formula, system, theory, remark, shortest O-Zn bond distance [Å], maximum O–Zn bond length [Å]
bare wurtzite ZnO(10-10), "surface O atom (bonded to 4 Zn; 0.2 Å below the adsorbate-free surface's top heavy atom) beside the adsorbed product of the step Si2Cl6 → SiCl3* + SiCl3* (SiCl3 = trichlorosilyl), coverage 0.75 per nm²", r2SCAN+rVV10, the product may have lower forms, 1.88, 2.17